DFT results

r2SCAN+rVV10 with HSE06 band edges run on Mg₂Sn (110) covered by BeS (110) finished: ΔE_v (BeS relative to Mg₂Sn) = -3.10 eV, ΔE_c (BeS relative to Mg₂Sn) = 0.93 eV
r2SCAN+rVV10 run on Ibam SiSe2(110) on I-42m Cu2CdSnS4(001) finished: ideal work of separation = 0.24 J/m², d_min (film–substrate) = 2.74 Å, interfacial dipole energy = -0.88 eV
HSE06 with r2SCAN's spin-orbit shift run on monolayer MoSi₂N₄ stacked on monolayer HfNCl finished: calculated bandgap of HfNCl = 3.373 eV, calculated bandgap of MoSi₂N₄ = 2.396 eV
r2SCAN with HSE06 band edges run on Tl/β-Ga₂O₃ (100) (remark: this method failed its lab check) finished: Schottky barrier Φ_n = 0.28 eV, Schottky barrier Φ_p = 3.91 eV